Simulation summary

crystal, symmetry, system, method, remark, result
SnTiZr₂, "P4/mmm, tetragonal", "neutral titanium-site vacancy, 32-atom simulation cell", rMS-RPBEl, -, density of states within about 0.4 eV of the Fermi level 1.228 states/eV per atom
InCa₄Sb, "P4/mmm, tetragonal", -, DFT (PBEsol), -, density of states within about 0.4 eV of the Fermi level 0.454 states/eV per atom
NiPt₃La₄, "Pmm2, orthorhombic", "substitutional gold impurity at the nickel site, 1/4 substitution", WC, "doubtful: the average over energy may be far from the value at the Fermi level itself, and can even change the other way", density of states within about 0.4 eV of the Fermi level 0.757 states/eV per atom
Y₈P₃Se₄S, "R-3m, rhombohedral", -, MVS, -, density of states within about 0.4 eV of the Fermi level 0.326 states/eV per atom
AlY₃N, "Pm-3m, cubic", -, r2SCAN meta-GGA, -, density of states within about 0.4 eV of the Fermi level 0.381 states/eV per atom
TiNi₆SiGe₃, "P-6m2, hexagonal", -, vdW-DF-C09, -, density of states within about 0.4 eV of the Fermi level 0.596 states/eV per atom
ZnMg₂Ba₃, "P4/mmm, tetragonal", "neutral zinc self-interstitial, 24-atom simulation cell", HSEsol, -, density of states within about 0.4 eV of the Fermi level 0.748 states/eV per atom
InLa₈Mg₂, "C2/m, monoclinic", -, rMS-RPBEl, -, density of states within about 0.4 eV of the Fermi level 1.131 states/eV per atom
In₄Cu₃Ni₅, "P3m1, trigonal", "substitutional platinum impurity at the copper site (next to 5 In and 9 Ni), 1/9 substitution", DFT (PBEsol), -, density of states within about 0.4 eV of the Fermi level 0.572 states/eV per atom
PdCu4In, F-43m, "Fe substituting for Cu, 1 in 16", DFT-LDA, -, density of states within about 0.4 eV of the Fermi level 0.478 states/eV per atom; spin polarisation near the Fermi level -23.85 %; net spin moment of the cell 3.096 μB; largest spin moment on one atom 2.603 μB
ZnCo₂Ge, "P4/mmm, tetragonal", "substitutional palladium impurity at the cobalt site, 1/16 substitution", BEEF-vdW, "doubtful: the cells may be in different spin or electronic states, so their differences needn't come from the stated change", density of states within about 0.4 eV of the Fermi level 0.592 states/eV per atom
Al₇Cu, "P4/mmm, tetragonal", "neutral antisite copper on the aluminum sublattice (site 4 of 4), 32-atom simulation cell", DFT-LDA, -, density of states within about 0.4 eV of the Fermi level 0.356 states/eV per atom